The (110) surface of CoSn4 (Ccce) (8.2 Å film) was studied in HSEsol, where its calculated band gap equals 0.0 eV.